Computed values

[r2SCAN meta-GGA] tetragonal Pt₇Ti [I4/mmm]: G = 85 GPa, E-modulus = 231 GPa